r²SCAN+rVV10 run on triclinic PbMo2O5(SeO3)2 in P-1 finished: density of states effective mass of holes = 4.3 m₀, effective density of states for holes at room temperature = 2.2e+20 cm^-3, energy spacing of the two uppermost valence bands = 0.24 eV
r²SCAN+rVV10 run on monoclinic RuHBrCl6 in C2 finished: density of states effective mass of holes = 9.3 m₀, effective density of states for holes at room temperature = 7.1e+20 cm^-3, energy offset ΔE to the next same-spin valence band = 0.44 eV
r²SCAN+rVV10 run on monoclinic FeSb2Se4 in C2/m finished: density of states effective mass of holes = 3.9 m₀, effective density of states for holes at room temperature = 1.9e+20 cm^-3, energy offset ΔE to the next same-spin valence band = 0.19 eV
r²SCAN+rVV10 run on monoclinic In(TeO3)Cl in P21/c finished: density of states effective mass of holes = 5.3 m₀, effective density of states for holes at room temperature = 3e+20 cm^-3, energy spacing of the two uppermost valence bands = 0.02 eV
r²SCAN+rVV10 run on orthorhombic LiHgBr3 in Cmc21 finished: density of states effective mass of holes = 2.0 m₀, effective density of states for holes at room temperature = 7.4e+19 cm^-3, energy spacing of the two uppermost valence bands = 0.00 eV
r²SCAN+rVV10 run on monoclinic CuN4O10 in P21/m finished: density of states effective mass of holes = 12 m₀, effective density of states for holes at room temperature = 1.1e+21 cm^-3, energy offset ΔE to the next same-spin valence band = 0.11 eV
r²SCAN+U run on MnCl2F in C2/m finished: density of states effective mass of holes = 9.4 m₀, effective density of states for holes at room temperature = 7.3e+20 cm^-3, energy offset ΔE to the next same-spin valence band = 0.89 eV
r²SCAN+U+rVV10 run on orthorhombic Tl2CuCoO4 in Fddd finished: density of states effective mass of holes = 2.4 m₀, effective density of states for holes at room temperature = 9.2e+19 cm^-3, energy offset ΔE to the next same-spin valence band = 0.16 eV
r²SCAN+rVV10 run on monoclinic LiH2PO2 in C2/m finished: density of states effective mass of holes = 6.5 m₀, effective density of states for holes at room temperature = 4.2e+20 cm^-3, energy spacing of the two uppermost valence bands = 0.28 eV
r²SCAN+U+rVV10 run on orthorhombic CoMoSeO6 in P21212 finished: density of states effective mass of holes = 3.6 m₀, effective density of states for holes at room temperature = 1.7e+20 cm^-3, energy offset ΔE to the next same-spin valence band = 0.42 eV
r²SCAN+rVV10 run on CsSnH in P21/m finished: density of states effective mass of holes = 1.7 m₀, effective density of states for holes at room temperature = 5.5e+19 cm^-3, energy spacing of the two uppermost valence bands = 0.53 eV
r²SCAN+rVV10 run on triclinic ReTcS4 in P-1 finished: density of states effective mass of holes = 2.1 m₀, effective density of states for holes at room temperature = 7.5e+19 cm^-3, energy spacing of the two uppermost valence bands = 0.24 eV
r²SCAN+rVV10 run on monoclinic NaAuCl6 in C2/m finished: density of states effective mass of holes = 5.7 m₀, effective density of states for holes at room temperature = 3.4e+20 cm^-3, energy spacing of the two uppermost valence bands = 0.24 eV
r²SCAN+rVV10 run on monoclinic CdInBr2F in P21/m finished: density of states effective mass of holes = 2.8 m₀, effective density of states for holes at room temperature = 1.2e+20 cm^-3, energy spacing of the two uppermost valence bands = 0.00 eV
r²SCAN+rVV10 run on monoclinic YAgCl4 in P2/m finished: density of states effective mass of holes = 4.3 m₀, effective density of states for holes at room temperature = 2.3e+20 cm^-3, energy spacing of the two uppermost valence bands = 0.40 eV
r²SCAN+rVV10 run on monoclinic Sn2PoSe6 in C2/m finished: density of states effective mass of holes = 1.6 m₀, effective density of states for holes at room temperature = 5.3e+19 cm^-3, energy spacing of the two uppermost valence bands = 0.20 eV
r²SCAN+rVV10 run on PdSnS4 in P2/m finished: density of states effective mass of holes = 4.6 m₀, effective density of states for holes at room temperature = 2.4e+20 cm^-3, energy spacing of the two uppermost valence bands = 0.04 eV
r²SCAN+rVV10 run on monoclinic SiTe in Cm finished: density of states effective mass of holes = 1.6 m₀, effective density of states for holes at room temperature = 5.2e+19 cm^-3, energy spacing of the two uppermost valence bands = 0.55 eV
r²SCAN+rVV10 run on monoclinic OsBr6F2 in P21/c finished: density of states effective mass of holes = 4.7 m₀, effective density of states for holes at room temperature = 2.5e+20 cm^-3, energy offset ΔE to the next same-spin valence band = 0.00 eV
r²SCAN+U+rVV10 run on Mg5VCl12 in C2/m finished: density of states effective mass of holes = 13 m₀, effective density of states for holes at room temperature = 1.2e+21 cm^-3, energy offset ΔE to the next same-spin valence band = 0.00 eV
r²SCAN+rVV10 run on triclinic AgSeO3 in P-1 finished: density of states effective mass of holes = 6.6 m₀, effective density of states for holes at room temperature = 4.2e+20 cm^-3, energy offset ΔE to the next same-spin valence band = 0.37 eV
r²SCAN+rVV10 run on monoclinic MnSnS4 in P2/m finished: density of states effective mass of holes = 2.4 m₀, effective density of states for holes at room temperature = 9.5e+19 cm^-3, energy offset ΔE to the next same-spin valence band = 0.15 eV
r²SCAN+rVV10 run on triclinic CaMo2O5(SeO3)2 in P-1 finished: density of states effective mass of holes = 4.5 m₀, effective density of states for holes at room temperature = 2.4e+20 cm^-3, energy spacing of the two uppermost valence bands = 0.17 eV
r²SCAN+rVV10 run on monoclinic Zn2P2Se6 in C2/m finished: density of states effective mass of holes = 1.3 m₀, effective density of states for holes at room temperature = 3.8e+19 cm^-3, energy spacing of the two uppermost valence bands = 0.40 eV
r²SCAN+rVV10 run on orthorhombic C18H10FeN6Pd in Pnnm finished: density of states effective mass of holes = 5.5 m₀, effective density of states for holes at room temperature = 3.2e+20 cm^-3, energy spacing of the two uppermost valence bands = 0.00 eV
r²SCAN+rVV10 run on orthorhombic HfSnTe4 in Cmc21 finished: density of states effective mass of holes = 0.62 m₀, effective density of states for holes at room temperature = 1.2e+19 cm^-3, energy spacing of the two uppermost valence bands = 0.41 eV
r²SCAN+rVV10 run on monoclinic AgScCl4 in C2/m finished: density of states effective mass of holes = 2.9 m₀, effective density of states for holes at room temperature = 1.3e+20 cm^-3, energy spacing of the two uppermost valence bands = 0.76 eV
r²SCAN+rVV10 run on Ca2CdCl6 in C2/m finished: density of states effective mass of holes = 7.8 m₀, effective density of states for holes at room temperature = 5.4e+20 cm^-3, energy spacing of the two uppermost valence bands = 0.02 eV
r²SCAN+rVV10 run on monoclinic VOF3 in Pm finished: density of states effective mass of holes = 6.0 m₀, effective density of states for holes at room temperature = 3.7e+20 cm^-3, energy spacing of the two uppermost valence bands = 0.11 eV
r²SCAN+rVV10 run on C3H7KN8O4 in P-1 finished: density of states effective mass of holes = 6.9 m₀, effective density of states for holes at room temperature = 4.5e+20 cm^-3, energy spacing of the two uppermost valence bands = 0.16 eV
r²SCAN+rVV10 run on monoclinic SbOF in P21/c finished: density of states effective mass of holes = 3.4 m₀, effective density of states for holes at room temperature = 1.6e+20 cm^-3, energy spacing of the two uppermost valence bands = 0.16 eV
r²SCAN+rVV10 run on Sb2OF8 in C2/m finished: density of states effective mass of holes = 7.4 m₀, effective density of states for holes at room temperature = 5e+20 cm^-3, energy spacing of the two uppermost valence bands = 0.34 eV